Computed values

Within r2SCAN+rVV10, the reaction O-H* + O-SnMe3* → (O)2SnMe2* + CH4 (later ligand exchange; following O-H* + SnMe4 → O-SnMe3* + CH4; the grafted Sn is bonded to one O of the surface) on amorphous SiO$_{2}$ with a surface OH density of 4.1 nm⁻² (cell area 1.45 nm²) (remark: one patch of a glass that a learned potential made) is found to have a highest occupied level of the slab (before the step, relative to vacuum) of -7.11 eV, a lowest unoccupied level of the slab (before the step, relative to vacuum) of -1.56 eV and a change in the cell's outward dipole (at the transition state, from the surface before the step) of 0.07 e Å.

Within r2SCAN+rVV10, the etch step (*Ge)2(*GeF)SiF + F2(g) → (*Ge)(*GeF)SiF2 + *GeF (F2 breaking the Si-Ge back bond; Ge in place of three of the site's Si neighbours) on Si(100)-(2×1):F with one F per dimer atom (cell area 1.18 nm²) (remark: its k-points omit Γ, so the gap may be too wide) is found to have a highest occupied level of the slab (before the step, relative to vacuum) of -6.84 eV, a lowest unoccupied level of the slab (before the step, relative to vacuum) of -5.39 eV, a highest occupied level of the slab (after the step, with any gaseous product gone, relative to vacuum) of -7.05 eV and a lowest unoccupied level of the slab (after the step, with any gaseous product gone, relative to vacuum) of -5.43 eV.

Within r2SCAN+rVV10, the reaction N-H* + AlH3(NEtMe2) → N-AlH2(NEtMe2)* + H2 (first ligand exchange) on AlN(10-10), with one NH2 on each top Al and one H on each top N (0.93 nm² cell) is found to have a highest occupied level of the slab (before the step, relative to vacuum) of -5.28 eV, a lowest unoccupied level of the slab (before the step, relative to vacuum) of -1.14 eV and a change in the cell's outward dipole (at the transition state, from the surface before the step) of -0.01 e Å.

Within r2SCAN+rVV10, the reaction SiCl4 → SiCl3* + Cl* (dissociative adsorption) on bare wurtzite ZnO(10-10) (cell area 1.34 nm²) is found to have a highest occupied level of the slab (before the step, relative to vacuum) of -5.91 eV, a lowest unoccupied level of the slab (before the step, relative to vacuum) of -4.68 eV and a change in the cell's outward dipole (with the products adsorbed, from the surface before the step) of -0.05 e Å.

The reaction O-H* + (O)2InMe* → (O)3In* + CH4 (later ligand exchange; following O-H* + InMe3 → O-InMe2* + CH4 and then O-H* + O-InMe2* → (O)2InMe* + CH4; the grafted In is bonded to two O and one OH of the surface) on hydroxylated α-Al$_{2}$O$_{3}$(0001) slab carrying 15.3 bridging OH groups per square nanometre (cell area 1.37 nm²) was studied in r2SCAN+rVV10, where its highest occupied level of the slab (after the step, with any gaseous product gone, relative to vacuum) equals -5.69 eV, its lowest unoccupied level of the slab (after the step, with any gaseous product gone, relative to vacuum) equals -2.09 eV and its change in the cell's outward dipole (after the step, with any gaseous product gone, from the surface before the step) equals -0.05 e Å.

Within r2SCAN+rVV10, the etch step (*N)2SiF2 + H2O(g) → (*N)SiF2(OH) + *NH (H2O breaking the Si-N back bond; once the site has reacted with 1 HF) on (10$\bar{1}$0)-oriented β-Si$_{3}$N$_{4}$ covered by NH$_{2}$ and NH species at respective areal densities of 4.5 and 4.5 per nm² (cell area 1.32 nm²) is found to have a highest occupied level of the slab (before the step, relative to vacuum) of -4.94 eV, a lowest unoccupied level of the slab (before the step, relative to vacuum) of -0.81 eV and a change in the cell's outward dipole (at the transition state, from the surface before the step) of -0.01 e Å.

Within r2SCAN+rVV10, the etch step *Sn + *OH + HBr(g) → *Sn-Br + H2O(g) (HBr turning OH into H2O) on hydroxylated rutile SnO2(110), with 4.7 terminal OH and 4.7 bridging OH per nm² (cell area 1.29 nm²) (remark: sensitive to the slab's thickness) is found to have a highest occupied level of the slab (before the step, relative to vacuum) of -7.49 eV, a lowest unoccupied level of the slab (before the step, relative to vacuum) of -5.20 eV, a highest occupied level of the slab (after the step, with any gaseous product gone, relative to vacuum) of -7.37 eV and a lowest unoccupied level of the slab (after the step, with any gaseous product gone, relative to vacuum) of -5.39 eV.

The etch step F2(g) → F (on a further Ge and a further Ge) + F (on the site's neighbour Ge), with the surface's Ge-Ge parted (the first reaction of F2 near the Si-Ge back bond of (*Ge)(*GeF)(*Si)SiF) on F-terminated Si$_{0.5}$Ge$_{0.5}$(100)-(2×1) with one F per dimer atom (near the site: one Ge that starts bonded to Si at 2.39, Ge at 2.44, Ge at 2.44 and Ge at 2.45 Å, 1.22 nm² cell) was studied in r2SCAN+rVV10 (remark: its k-points omit Γ, so the gap may be too wide; one random arrangement of the alloy), where its highest occupied level of the slab (before the step, relative to vacuum) equals -7.05 eV and its lowest unoccupied level of the slab (before the step, relative to vacuum) equals -5.64 eV.

Within r2SCAN+rVV10, the etch step *Ga + *NH + HF(g) + H2O(g) → *Ga-F + *NH-H + H2O(g) (HF splitting its H-F bond over Ga and NH, with H2O as the proton's relay) on GaN(10$\bar{1}$0) surface passivated with one fluorine atom on every top-layer gallium and one hydrogen atom on every top-layer nitrogen (cell area 0.99 nm²) is found to have a highest occupied level of the slab (before the step, relative to vacuum) of -8.09 eV and a lowest unoccupied level of the slab (before the step, relative to vacuum) of -5.20 eV.